Computed values

* Ba5Au4 (P21/c): r²SCAN Ba 5d PDOS at EF (states/eV/Ba atom) 0.84, Au 5d PDOS at EF (states/eV/Au atom) 0.037
* Cr2RhPt (Pmm2): r²SCAN Cr 3d PDOS at EF (states/eV/Cr atom) 0.74, Rh 4d PDOS at EF (states/eV/Rh atom) 0.56, Pt 5d PDOS at EF (states/eV/Pt atom) 0.41